Calculated properties

At the r2SCAN+rVV10 level, the reaction Sn-O + HBr → Sn-Br + H-O of one molecule with one Sn-O bond in amorphous phase of SnO2 (at one 2.05 Å bond picked as typical, with the attacked Sn bonded to 6 O, and the leaving O to 3 Sn at angles of 102° and 130° to the bond, at the transition state) (remark: a learned potential made the glass; other bonds change too) shows a partial charge of the attacked tin from Bader analysis of 2.51 e, an atoms-in-molecules (AIM) net charge of the leaving oxygen of -1.28 e, an AIM charge on the bromine atom from the reactant molecule of -0.14 e and a Bader charge of the transferred hydrogen of 0.24 e.